Relaxed structures from a DFT study of an O vacancy near the interface of amorphous ZrO2 on amorphous SiO2

They can include metastable forms and reference structures, such as a clean host or a free molecule. Learned potentials proposed many of the starting structures, and made any amorphous part.

A periodic cell (O299Si70Zr80, charge -1, net moment 1 μB), relaxed in HSE06:
449
Lattice="11 11 0 -11 11 0 0 0 24.5741" pbc="T T T"
O -3.948 14.697 0.104
O 7.043 14.682 0.087
Zr -2.955 18.372 0.124
Zr -2.962 7.386 0.157
Si -2.995 13.375 0.213
Si 8.04 13.398 0.22
Zr -7.762 10.788 0.33
Zr 3.341 10.8 0.268
O 0.751 19.666 0.438
O 1.178 3.311 0.581
O 0.785 8.791 0.577
O 1.235 14.289 0.578
Zr -6.682 7.615 0.939
O -3.958 12.254 0.943
Zr 4.335 7.61 0.967
O 7.111 12.264 0.973
O -1.669 2.845 1.12
O -1.681 13.809 1.09
Zr -0.377 4.704 1.191
O -4.776 8.022 1.248
O 6.254 8.037 1.242
Zr -0.38 15.662 1.176
Zr -0.213 21.276 1.223
O -9.489 11.32 1.339
O 1.666 11.311 1.314
O -1.985 8.744 1.433
Zr -0.168 10.449 1.407
O -2.265 16.837 1.44
O -1.97 19.743 1.41
O -2.3 5.885 1.547
Zr -3.731 10.1 1.528
Zr 7.301 10.121 1.523
O 3.473 9.319 1.939
O 4.012 11.935 1.919
O -7.662 9.271 1.967
O -1.975 11.16 2.043
O 9.155 11.174 2.048
O -7.06 11.868 1.951
Zr 2.254 13.152 2.126
Zr -8.726 13.227 2.177
O 0.596 6.005 2.312
O 0.64 16.903 2.335
O 3.422 6.735 2.54
O -6.723 14.324 2.495
O 3.462 17.699 2.526
O 4.191 14.404 2.59
Zr -5.303 12.924 2.769
Zr 5.692 12.994 2.781
O 0.187 12.46 2.946
O 0.235 20.101 2.945
O 0.202 9.17 3.037
O -5.175 10.778 2.972
O 5.873 10.838 2.972
O -3.6 14.004 3
O 7.43 14.043 3.047
Zr -3.15 15.992 3.132
O 0.307 1.833 3.159
Zr -1.705 1.937 3.173
O 1.954 3.938 3.231
Zr -1.728 12.918 3.157
O -1.188 15.162 3.232
O -1.145 4.19 3.276
Zr -3.085 5.026 3.268
Zr 1.656 7.703 3.316
O 7.578 9.188 3.335
Zr 1.688 18.665 3.294
O -3.462 9.132 3.354
Zr -1.649 8.297 3.456
O 1.55 14.512 3.465
Zr -1.629 19.309 3.461
Zr -7.322 10.488 3.597
Zr 3.751 10.505 3.565
O -5.063 16.471 3.604
Zr 3.853 4.989 3.665
O -5.015 5.508 3.728
Zr 4.003 16.093 3.767
O -8.426 12.107 4.013
O 2.568 12.064 3.985
O -2.685 17.665 4.248
Zr 0.448 5.024 4.367
O -2.637 6.678 4.412
O -2.805 11.609 4.423
O 8.212 11.628 4.414
Zr 0.361 16.035 4.386
O -0.062 7.141 4.481
O -0.063 18.155 4.498
O -8.271 8.78 4.578
O 2.751 8.842 4.552
O 2.2 6.072 4.73
O -5.626 12.682 4.713
O 5.369 12.726 4.7
O 2.201 17 4.66
Zr -4.305 10.103 4.915
Zr 6.728 10.15 4.915
Zr 1.142 13.034 5.068
Zr 1.037 1.839 5.188
O -1 13.378 5.225
O -1.055 2.321 5.282
O -6.301 10.169 5.272
O 4.726 10.206 5.273
O -1.718 9.093 5.368
O -7.076 14.911 5.401
O 3.855 14.884 5.413
O -3.391 15.43 5.442
O -1.703 20.097 5.362
O -3.352 4.445 5.534
O 6.193 8.219 5.499
O -4.823 8.176 5.562
Zr -4.451 17.253 5.604
O 4.519 6.332 5.66
O 0.288 11.206 5.704
O 4.484 17.291 5.68
O 1.31 3.829 5.793
Zr -4.448 6.225 5.809
O 1.247 14.92 5.889
O -0.772 5.317 6.086
Zr -1.786 11.393 6.149
O -0.85 16.347 6.066
Zr 4.172 8.391 6.229
Zr 9.207 11.472 6.198
Zr -1.15 7.319 6.301
Zr -6.855 8.387 6.257
Zr -1.127 18.373 6.337
Zr -6.549 13.195 6.428
Zr 4.451 13.204 6.44
Zr -1.981 14.683 6.597
Zr -1.911 3.683 6.67
Zr 2.788 5.171 6.673
O 2.421 12.646 6.713
Zr 2.753 16.179 6.694
O -3.672 10.669 6.767
O 7.314 10.688 6.793
O -8.576 12.501 6.768
Zr -10.054 10.32 7.109
O -2.954 17.761 7.088
O -2.91 6.765 7.168
O 0.483 8.083 7.222
Zr 0.899 10.124 7.227
O -2.605 12.869 7.237
O 0.48 19.201 7.213
O 8.349 12.912 7.287
O -8.16 9.687 7.419
O 2.824 9.701 7.417
O 3.195 7.018 7.571
O -6.092 11.551 7.622
O 4.879 11.558 7.641
O 3.213 18.014 7.612
O -5.078 13.87 7.683
O 5.89 13.885 7.707
O -1.116 10.363 7.828
O 9.94 10.392 7.795
O 3.428 3.659 8.005
O 5.107 8.738 7.996
O -5.887 8.759 8.005
O 3.409 14.706 8.046
O 0.074 3.067 8.148
O 1.271 5.52 8.101
O 1.204 16.614 8.058
O -5.143 5.768 8.196
O 0.091 14.048 8.16
Zr -4.217 11.979 8.325
O -5.209 16.743 8.266
Zr 6.768 11.976 8.35
O -2.152 15.277 8.526
Zr 1.837 2.21 8.636
O -2.144 4.271 8.596
Zr 1.86 13.24 8.651
O 1.01 11.391 8.777
Zr 1.638 18.521 8.849
Zr 1.678 7.414 8.89
O -9.929 11.357 8.865
Zr -3.219 17.032 9.009
Zr -3.19 6.038 9.09
Zr 4.011 10.348 9.071
Zr -7.005 10.365 9.052
Zr -0.143 15.663 9.326
Zr -0.132 4.645 9.379
O -1.18 6.514 9.381
Zr -6.107 7.376 9.433
Zr 4.9 7.357 9.44
Zr -5.875 14.987 9.357
Zr 5.134 14.999 9.376
O -1.219 17.523 9.365
O -7.572 12.328 9.648
O 6.066 10.437 9.718
O -4.928 10.459 9.717
O -2.553 12.088 9.737
O 8.426 12.073 9.745
O 3.392 12.299 9.659
O -7.815 8.517 9.77
O 3.188 8.504 9.761
O 0.43 8.916 9.757
Zr 10.213 10.707 9.8
Zr -0.838 10.762 9.814
O 0.413 19.919 9.85
O -4.071 7.608 9.921
O 6.932 7.589 9.913
O 3.769 5.788 10.069
O 3.849 16.772 10.082
O -4.99 13.207 10.165
O 5.993 13.205 10.18
O -4.088 4.598 10.295
O -4.076 15.595 10.277
O 1.419 14.578 10.424
O 1.418 3.545 10.451
O 1.082 6.248 10.596
O 1.09 17.272 10.563
Zr -2.991 13.88 10.69
Zr 8.026 13.855 10.685
O 9.064 9.245 10.776
O -1.922 9.273 10.782
O -1.139 3.718 11.024
Zr -0.579 7.65 11.048
O -1.146 14.737 10.986
Zr -3.943 9.372 11.098
Zr 7.067 9.353 11.104
Zr -0.591 18.614 11.069
O -0.175 0.955 11.175
O -0.112 11.97 11.152
O 4.009 14.638 11.166
O -6.968 14.652 11.173
O -5.886 8.342 11.428
O 5.117 8.325 11.44
O -7.13 10.59 11.437
O 3.886 10.582 11.43
Zr 2.617 5.071 11.591
Zr -6.778 12.67 11.555
Zr 4.221 12.667 11.563
Zr 2.619 16.091 11.573
O -2.066 6.619 12.015
Zr 0.262 13.651 12.025
Zr 0.268 2.61 12.053
O -2.056 17.618 12.09
O 7.335 10.85 12.326
O -3.64 10.861 12.322
Si -6.817 9.305 12.356
Si 4.185 9.298 12.357
O -8.609 12.898 12.528
O 2.379 12.899 12.508
O -3.058 13.385 12.565
O 7.94 13.373 12.562
O 0.393 7.724 12.741
O 0.4 18.764 12.749
O -5.499 12.582 13.041
O -3.742 8.191 13.123
O 5.494 12.584 13.054
O 0.961 4.336 13.21
O 3.476 5.908 13.185
O 7.252 8.203 13.162
O -8.054 8.682 13.195
O 2.92 8.696 13.166
Si -3.945 12.173 13.195
Si 7.048 12.169 13.197
O 0.994 15.36 13.161
O 3.477 16.888 13.191
Si -2.626 7.022 13.448
Si -2.612 18.062 13.509
O -5.786 9.734 13.571
O 5.197 9.736 13.583
O 0.317 1.85 13.923
O 0.292 12.887 13.888
Si -9.146 12.413 14.008
Si 1.823 12.425 13.981
O 1.946 10.854 14.14
O -8.989 10.845 14.17
O -3.313 5.829 14.289
Si 0.055 7.55 14.296
Si -4.829 8.655 14.284
Si 6.16 8.677 14.315
Si 0.072 18.581 14.303
O -1.55 7.755 14.419
O -1.376 15.173 14.45
O -3.292 16.892 14.385
Si 2.281 9.35 14.517
O -1.528 18.814 14.459
O -1.384 4.162 14.594
Si 4.31 6.061 14.551
O -5.633 7.297 14.556
O 5.345 7.326 14.612
Si -8.677 9.338 14.551
Si 0.222 15.567 14.607
Si 4.324 17.038 14.55
Si 0.219 4.552 14.667
O -3.529 11.899 14.734
O 7.476 11.903 14.735
O -5.935 15.639 14.778
O 5.04 15.598 14.802
O 0.407 6.129 14.942
O 0.413 17.137 14.902
O 0.938 8.654 15.062
O -8.222 13.134 15.101
O 2.739 13.15 15.077
O 0.975 19.651 15.091
Si -2.602 15.776 15.337
Si -2.659 4.808 15.37
O -3.951 9.363 15.444
O 7.048 9.389 15.469
O 3.346 9.309 15.728
O -7.625 9.297 15.779
O 3.452 6.296 15.927
Si -3.383 10.835 15.917
Si 7.697 10.843 15.91
O -3.787 14.826 15.929
O -3.818 3.818 15.956
O 0.701 3.849 16.043
O 0.667 14.855 15.988
O 3.527 17.326 15.953
Si -5.4 14.938 16.138
Si 5.563 14.882 16.163
O 9.249 10.894 16.408
O -6.045 13.482 16.431
O -1.869 10.887 16.511
O 4.89 13.429 16.453
O -2.071 5.639 16.628
Si -7.576 12.996 16.568
Si 3.334 12.989 16.565
O -1.871 16.432 16.616
O 0.229 12.441 17.044
O 0.35 1.393 17.058
O -7.777 11.511 17.134
O 3.019 11.506 17.094
Si 3.349 9.946 17.207
O -4.307 11.25 17.171
O 6.906 11.275 17.242
Si 0.925 2.91 17.328
Si -7.635 9.927 17.262
Si 0.837 13.944 17.3
Si 4.157 6.202 17.388
O -5.94 15.845 17.389
O 5.029 15.772 17.425
Si 4.299 17.227 17.382
O 2.527 2.901 17.569
O -5.451 7.241 17.566
Si 10.037 11.621 17.632
O 2.438 13.909 17.558
O 5.217 7.383 17.702
Si -1.052 11.667 17.677
O 4.793 9.909 17.837
O -6.25 9.689 18.002
Si -2.047 5.744 18.229
O -8.682 9.142 18.209
O 2.408 9.066 18.176
Si -2.133 16.719 18.171
O -3.479 17.526 18.326
Si -4.852 10.344 18.37
Si 6.193 10.388 18.363
O -1.918 12.82 18.448
O 9.196 12.763 18.445
O 3.037 6.447 18.534
O 3.249 17.615 18.543
O 0.099 14.478 18.65
O 0.215 3.406 18.702
O -0.714 6.503 18.721
O 6.988 9.028 18.746
O -3.92 9.061 18.696
O -0.916 17.589 18.738
O -3.261 6.572 18.807
Si -4.494 7.55 18.832
Si 6.396 7.523 18.797
O 10.379 10.519 18.77
O -0.642 10.625 18.847
O -2.228 4.287 18.879
O -2.341 15.35 18.989
Si 2.614 7.862 19.245
Si -1.274 3.066 19.26
Si -1.365 14.112 19.267
Si 2.591 18.925 19.257
O -5.012 11.251 19.674
O 6.011 11.282 19.674
O 1.204 18.476 19.861
O 1.238 7.633 19.99
Si -0.299 7.235 20.097
Si -0.342 18.211 20.096
O 5.936 7.114 20.299
O -5.202 7.271 20.254
Si -1.117 10.21 20.343
Si 9.925 10.208 20.295
O 3.683 8.339 20.38
O -1.116 8.6 20.412
O -7.484 8.436 20.5
O -1.06 19.61 20.488
O 8.444 10.753 20.623
O -2.601 10.742 20.682
O -1.33 2.881 20.88
Si -4.01 11.486 20.901
Si 7.039 11.496 20.881
O -1.369 13.867 20.881
O -3.824 13.071 21.032
O 7.225 13.078 21.038
O -0.51 6.203 21.332
Si 4.743 7.54 21.312
Si -6.352 7.614 21.325
O 10.951 10.958 21.304
O -0.54 17.151 21.309
O -0.114 10.897 21.418
Si -2.631 2.86 21.856
O 3.958 6.268 21.929
Si -2.673 13.842 21.853
O 3.932 17.285 21.905
O -3.201 4.323 22.216
O -4.734 10.947 22.228
O 6.339 10.934 22.207
O -3.224 15.31 22.22
O -5.647 8.497 22.504
O 5.402 8.489 22.47
O 1.056 18.523 22.729
O 1.015 1.883 22.815
Si -10.556 11.353 22.785
O 1.015 12.891 22.808
Si -0.343 6.647 22.884
O 1.027 7.564 22.858
Si 0.438 11.36 22.859
O -5.811 15.216 22.928
O 5.204 15.242 22.894
Si -0.31 17.592 22.855
O 2.593 4.12 23.02
O 2.606 15.127 22.991
Si 3.873 5.147 23.115
O -9.277 10.295 23.125
Si 3.88 16.162 23.085
Si 6.138 9.728 23.226
O 1.734 10.313 23.171
O -1.594 7.52 23.346
Si -4.931 9.746 23.258
O -2.471 13.054 23.267
O 8.583 13.086 23.279
O -1.553 18.462 23.349
Si -4.306 4.625 23.373
Si -4.319 15.619 23.383
Si 1.992 13.819 23.735
Si 1.606 19.685 23.673
Si 1.957 2.821 23.769
O -4.204 6.151 23.796
Si 1.593 8.73 23.787
O -4.226 17.156 23.778
O -0.248 5.417 23.938
O -0.168 16.378 23.92
O -3.551 9.372 24.022
O 7.513 9.356 23.996
O 10.413 11.015 23.95
O -7.836 8.638 24.09
O 3.181 8.648 24.116
O -0.534 11.096 24.091
O 3.129 12.818 24.312
O -7.928 12.823 24.396
O 3.921 5.942 24.514
O -5.809 10.279 24.524
O 5.285 10.292 24.496
O 3.925 16.95 24.488

A periodic cell (O299Si70Zr80, charge -2, net moment 2 μB), relaxed in HSE06:
449
Lattice="11 11 0 -11 11 0 0 0 24.5741" pbc="T T T"
O -3.966 14.69 0.074
O 7.066 14.68 0.112
Zr -2.96 18.379 0.117
Zr -2.956 7.369 0.172
Si -3.005 13.375 0.2
Si 8.059 13.39 0.237
Zr -7.751 10.803 0.304
Zr 3.336 10.795 0.284
O 0.761 19.661 0.45
O 0.753 8.788 0.549
O 1.23 3.292 0.563
O 1.224 14.296 0.584
Zr -6.68 7.625 0.94
O -3.962 12.25 0.929
Zr 4.324 7.602 0.972
O 7.127 12.253 0.977
O -1.642 2.829 1.12
O -1.694 13.814 1.079
Zr -0.343 4.675 1.206
O 6.242 8.032 1.229
Zr -0.393 15.666 1.169
Zr -0.203 21.281 1.23
O -4.768 8.017 1.256
O -9.48 11.327 1.304
O 1.654 11.3 1.323
O -1.988 8.742 1.441
Zr -0.177 10.432 1.407
O -2.274 16.83 1.425
O -1.975 19.733 1.409
O -2.291 5.878 1.538
Zr -3.73 10.095 1.526
Zr 7.307 10.126 1.536
O 3.488 9.323 1.932
O -7.062 11.878 1.931
O 4.003 11.932 1.929
O -7.663 9.262 1.958
O -1.976 11.163 2.038
O 9.164 11.151 2.072
Zr 2.252 13.147 2.131
Zr -8.738 13.234 2.204
O 0.614 5.992 2.309
O 0.631 16.904 2.33
O -6.707 14.329 2.501
O 3.457 17.695 2.516
O 3.419 6.733 2.55
O 4.193 14.397 2.589
Zr -5.305 12.925 2.767
Zr 5.7 12.983 2.794
O 0.238 20.101 2.944
O 0.201 9.144 3.036
O -5.179 10.776 2.959
O 5.864 10.834 2.974
O 0.185 12.469 2.954
O -3.603 14.006 2.992
O 7.43 14.039 3.034
O 0.333 1.914 3.085
Zr -3.151 15.995 3.125
Zr -1.672 1.922 3.208
O 1.988 3.96 3.231
Zr -3.087 5.009 3.247
Zr -1.729 12.923 3.152
O -1.188 15.161 3.224
O -1.148 4.205 3.269
Zr 1.633 7.658 3.341
O 7.572 9.187 3.339
Zr 1.689 18.665 3.288
O -3.458 9.148 3.362
Zr -1.656 8.288 3.47
O 1.559 14.515 3.468
Zr -1.63 19.318 3.465
Zr -7.32 10.479 3.581
Zr 3.745 10.496 3.572
O -5.058 16.478 3.601
Zr 3.856 4.99 3.675
O -5.024 5.516 3.695
Zr 4 16.088 3.754
O -8.448 12.062 3.998
O 2.559 12.058 3.99
O -2.683 17.663 4.237
Zr 0.452 4.951 4.41
O -2.666 6.677 4.405
O -2.803 11.619 4.421
O 8.139 11.666 4.426
Zr 0.36 16.037 4.383
O -0.088 7.1 4.484
O 2.753 8.83 4.548
O -0.063 18.158 4.498
O -8.264 8.775 4.57
O 2.182 6.063 4.749
O -5.632 12.669 4.71
O 5.353 12.73 4.707
O 2.199 17.001 4.655
Zr -4.316 10.128 4.913
Zr 6.73 10.155 4.929
Zr 1.14 13.037 5.072
Zr 0.988 1.733 5.195
O -1 13.386 5.228
O -1.078 2.418 5.291
O -6.31 10.178 5.269
O 4.722 10.203 5.278
O -1.703 9.083 5.375
O -7.052 14.913 5.411
O 3.859 14.896 5.415
O -3.392 15.427 5.44
O -1.733 20.083 5.365
O -3.395 4.447 5.511
O 6.186 8.212 5.503
O -4.821 8.201 5.559
Zr -4.454 17.254 5.599
O 4.513 6.331 5.652
O 0.289 11.209 5.718
O 4.488 17.305 5.666
O 1.344 3.818 5.821
Zr -4.447 6.245 5.761
O 1.247 14.924 5.889
O -0.783 5.297 6.117
O -0.85 16.348 6.061
Zr 4.164 8.386 6.222
Zr -1.786 11.402 6.15
Zr 9.226 11.48 6.157
Zr -1.151 7.296 6.306
Zr -6.85 8.399 6.256
Zr -1.12 18.382 6.339
Zr -6.557 13.193 6.433
Zr 4.452 13.217 6.447
Zr -1.982 14.695 6.597
Zr -1.976 3.681 6.668
Zr 2.784 5.158 6.675
O 2.422 12.66 6.718
Zr 2.756 16.188 6.688
O -3.67 10.682 6.763
O 7.31 10.671 6.806
O -8.551 12.501 6.803
Zr -10.034 10.376 7.112
O -2.951 17.752 7.085
O -2.925 6.745 7.159
O 0.477 8.071 7.223
Zr 0.88 10.112 7.242
O -2.597 12.877 7.242
O 0.483 19.22 7.202
O 8.33 12.909 7.285
O -8.146 9.676 7.419
O 2.809 9.703 7.418
O 3.197 7.017 7.576
O -6.078 11.547 7.624
O 4.872 11.566 7.64
O 3.227 18.014 7.614
O -5.075 13.868 7.693
O 5.89 13.895 7.713
O -1.13 10.375 7.836
O 9.952 10.418 7.785
O 3.443 3.672 8.021
O 5.097 8.746 7.992
O -5.873 8.762 8.009
O 1.201 16.631 8.043
O 1.273 5.521 8.119
O 3.405 14.717 8.052
O 0.072 3.061 8.181
O -5.16 5.771 8.226
O 0.101 14.06 8.172
Zr -4.212 11.991 8.328
Zr 6.776 11.962 8.334
O -5.205 16.745 8.269
O -2.145 15.282 8.536
Zr 1.848 2.225 8.633
O -2.16 4.261 8.624
Zr 1.864 13.244 8.65
O 1.001 11.402 8.779
Zr 1.639 18.546 8.823
Zr 1.682 7.414 8.894
O -9.921 11.367 8.891
Zr -7.004 10.375 9.048
Zr -3.215 17.039 9.009
Zr -3.201 6.033 9.086
Zr 4.008 10.348 9.063
Zr -0.133 15.676 9.33
O -1.208 17.54 9.347
Zr -0.141 4.647 9.376
O -1.195 6.52 9.389
Zr -6.101 7.386 9.433
Zr 4.896 7.359 9.432
Zr -5.872 14.993 9.363
Zr 5.134 15.004 9.381
O 0.427 8.929 9.738
O 6.057 10.437 9.717
O -4.916 10.466 9.722
O -2.546 12.107 9.743
O 8.417 12.067 9.745
O -7.554 12.342 9.652
O 3.385 12.298 9.663
O -7.809 8.526 9.771
O 3.186 8.51 9.764
Zr 10.213 10.711 9.785
Zr -0.839 10.785 9.82
O -4.064 7.609 9.936
O 6.929 7.6 9.898
O 0.418 19.923 9.863
O 3.771 5.796 10.076
O 3.846 16.784 10.091
O -4.98 13.216 10.18
O 5.985 13.21 10.19
O -4.095 4.604 10.312
O -4.069 15.605 10.282
O 1.423 14.592 10.447
O 1.421 3.561 10.454
O 1.093 17.274 10.537
O 1.079 6.272 10.616
Zr -2.977 13.897 10.695
Zr 8.023 13.86 10.669
O 9.07 9.243 10.775
O -1.924 9.291 10.777
O -1.145 3.731 11.032
Zr -0.58 7.673 11.041
O -1.132 14.748 10.999
Zr -3.942 9.38 11.101
Zr 7.071 9.354 11.089
Zr -0.584 18.607 11.059
O -0.194 0.956 11.179
O -0.114 11.984 11.168
O 4.004 14.645 11.169
O -6.962 14.66 11.185
O -5.88 8.349 11.44
O 5.116 8.328 11.436
O -7.113 10.603 11.432
O 3.876 10.583 11.446
Zr 2.613 5.072 11.602
Zr -6.761 12.68 11.558
Zr 4.223 12.671 11.555
Zr 2.626 16.113 11.552
Zr 0.264 2.617 12.026
O -2.085 17.589 12.019
O -2.037 6.661 12.074
Zr 0.274 13.659 12.053
O 7.329 10.843 12.323
O -3.639 10.862 12.339
Si -6.821 9.316 12.352
Si 4.19 9.297 12.361
O -8.608 12.888 12.513
O 2.387 12.914 12.528
O 7.927 13.372 12.549
O -3.037 13.389 12.571
O 0.382 7.86 12.734
O 0.407 18.613 12.754
O 7.251 8.176 13.124
O -5.482 12.595 13.055
O 5.485 12.581 13.054
O 1.01 4.353 13.158
O 3.473 5.89 13.216
O -3.749 8.216 13.16
O -8.089 8.707 13.151
O 2.948 8.681 13.201
Si -3.928 12.183 13.205
Si 7.04 12.168 13.182
O 0.933 15.346 13.242
O 3.476 16.917 13.175
Si -2.64 18.001 13.446
Si -2.603 7.084 13.497
O -5.809 9.746 13.584
O 5.208 9.724 13.587
O 0.308 1.894 13.908
O 0.307 12.85 13.911
Si -9.165 12.426 13.988
Si 1.845 12.421 13.999
O -9.063 10.854 14.154
O 2.02 10.854 14.169
Si 0.068 7.618 14.284
Si 6.172 8.647 14.288
Si -4.842 8.687 14.311
O -3.337 16.811 14.285
Si 0.05 18.51 14.308
O -3.269 5.902 14.369
O -1.556 18.729 14.413
O -1.361 4.173 14.453
O -1.53 7.839 14.458
Si -8.734 9.344 14.506
Si 4.315 17.064 14.536
Si 0.235 4.58 14.592
Si 4.317 6.04 14.573
O -5.651 7.332 14.606
O 5.369 7.292 14.583
Si 2.328 9.347 14.552
O -1.403 15.156 14.627
O -3.497 11.912 14.746
O 7.46 11.901 14.723
Si 0.2 15.542 14.703
O 0.411 6.16 14.848
O -5.978 15.596 14.832
O 5.079 15.646 14.76
O 0.39 17.113 15.014
O 0.923 19.644 15.042
O 0.979 8.663 15.098
O -8.242 13.143 15.083
O 2.758 13.145 15.102
Si -2.586 4.789 15.33
O 7.061 9.357 15.439
Si -2.685 15.808 15.381
O -3.959 9.401 15.47
O -7.67 9.298 15.72
O 3.376 9.299 15.785
O -3.774 3.837 15.918
Si -3.3 10.848 15.922
Si 7.622 10.834 15.898
O 3.463 17.29 15.918
O 0.693 3.897 15.986
O 3.521 6.335 15.977
O -3.835 14.815 15.98
O 0.676 14.818 16.07
Si 5.611 14.94 16.118
Si -5.452 14.881 16.191
O -1.753 10.869 16.445
O 4.956 13.487 16.409
O 9.142 10.905 16.471
O -6.11 13.423 16.483
O -1.857 5.446 16.613
Si -7.665 12.98 16.576
Si 3.424 13.003 16.559
O -2.122 16.667 16.629
O 0.23 1.467 17.012
O -7.986 11.497 17.103
O 3.234 11.517 17.126
O 0.356 12.364 17.093
Si -7.653 9.935 17.197
O 6.71 11.24 17.163
O -4.099 11.288 17.25
Si 0.843 2.965 17.285
Si 3.372 9.934 17.264
Si 4.285 6.229 17.409
Si 0.925 13.885 17.353
O 5.076 15.84 17.375
Si 4.176 17.197 17.374
O -5.991 15.77 17.453
O 2.439 2.907 17.561
O 5.539 7.236 17.602
Si 9.961 11.673 17.642
O 2.53 13.895 17.576
O -5.759 7.374 17.682
Si -0.968 11.608 17.666
O -6.2 9.893 17.802
O 4.756 9.699 18.005
Si -2.113 5.718 18.173
O -8.587 9.055 18.171
O 2.325 9.158 18.22
Si -2.063 16.75 18.227
O -3.452 6.535 18.329
Si 6.159 10.346 18.367
Si -4.815 10.385 18.357
O -1.822 12.768 18.436
O 9.105 12.808 18.453
O 3.061 17.437 18.523
O 0.104 3.488 18.638
O 3.228 6.624 18.565
O -4.003 9.032 18.728
O 7.073 9.056 18.717
O 0.216 14.382 18.729
O -0.719 17.506 18.688
O -0.894 6.568 18.768
Si -4.588 7.525 18.784
O -0.631 10.543 18.84
O 10.376 10.593 18.773
O -3.265 17.57 18.846
Si 6.499 7.545 18.864
O -2.225 15.288 18.866
O -2.34 4.339 18.971
Si 2.623 18.846 19.234
Si -1.353 3.11 19.264
Si 2.589 7.946 19.277
Si -1.286 14.06 19.261
O -5.03 11.248 19.684
O 6.018 11.281 19.654
O 1.197 7.529 19.896
O 1.243 18.597 19.962
Si -0.344 7.222 20.125
Si -0.297 18.217 20.072
O -5.055 7.118 20.282
O 5.793 7.265 20.286
Si 9.915 10.202 20.279
O -7.317 8.33 20.372
Si -1.113 10.207 20.355
O -1.095 19.595 20.386
O 3.525 8.451 20.513
O -1.097 8.604 20.504
O 8.44 10.751 20.63
O -2.606 10.739 20.652
O -1.346 2.886 20.88
Si -4.013 11.482 20.9
Si 7.034 11.492 20.874
O -1.366 13.862 20.876
O -3.822 13.067 21.019
O 7.216 13.072 21.044
O -0.516 6.175 21.349
Si -6.248 7.532 21.299
O -0.529 17.169 21.291
O -0.056 21.912 21.311
Si 4.64 7.619 21.353
O -0.124 10.937 21.412
Si -2.674 13.842 21.841
Si -2.64 2.853 21.868
O 3.908 6.298 21.93
O 3.978 17.248 21.899
O -3.21 4.315 22.23
O -4.718 10.94 22.234
O 6.32 10.922 22.188
O -3.227 15.311 22.197
O -5.599 8.475 22.46
O 5.353 8.506 22.525
O 1.058 18.51 22.746
O 0.994 1.87 22.804
O 1.026 7.565 22.837
Si -10.566 11.334 22.787
O 1.014 12.9 22.814
Si -0.317 17.594 22.847
Si -0.331 6.625 22.9
Si 0.433 11.371 22.863
O -5.816 15.245 22.885
O 5.206 15.21 22.937
O 2.593 4.111 22.99
O 2.607 15.126 22.998
Si 3.857 5.157 23.099
O -9.283 10.281 23.121
Si 3.89 16.146 23.101
Si -4.911 9.723 23.248
Si 6.124 9.744 23.242
O 1.724 10.317 23.16
O -2.472 13.055 23.255
O 8.579 13.077 23.284
O -1.56 18.47 23.332
Si -4.302 4.614 23.4
O -1.588 7.489 23.362
Si -4.324 15.626 23.359
Si 1.975 2.798 23.736
Si 1.986 13.823 23.749
Si 1.61 19.676 23.683
O -4.213 6.146 23.805
Si 1.581 8.733 23.774
O -4.219 17.158 23.762
O -0.189 16.372 23.903
O -0.213 5.399 23.95
O -3.534 9.357 24.017
O 7.503 9.365 23.997
O 10.403 10.998 23.951
O -7.825 8.631 24.073
O 3.163 8.65 24.124
O -0.54 11.103 24.092
O -7.888 12.779 24.28
O 3.116 12.823 24.336
O 3.912 5.935 24.507
O -5.8 10.238 24.512
O 5.283 10.33 24.504
O 3.923 16.954 24.49
